Fe2P2O7 (space group C2/m) by hybrid DFT (HSE06) (remark: doubtful: the cells may differ in a second way, such as a distortion that only some of them made, so their differences needn't come from the stated change) → calculated widest gap near the Fermi level 3.717 eV, calculated gap between filled and empty levels 3.717 eV
MgSn3Zn2O6 (space group Cm), neutral Mg-on-Zn antisite (site 1 of 2), 24-atom cell by DFT-LDA → calculated widest gap near the Fermi level 1.781 eV, calculated gap between filled and empty levels 1.781 eV
Ca2SCl2 (space group R-3m) by GW (G0W0 from r²SCAN) → calculated widest gap near the Fermi level 6.391 eV, calculated gap between filled and empty levels 6.391 eV
Ga13Pb2Al10N25 (space group P1), closely spaced dopants by hybrid DFT (HSE06) → calculated widest gap near the Fermi level 2.072 eV, calculated gap between filled and empty levels 1.265 eV, interaction energy of the pair (negative for attraction) -0.363 eV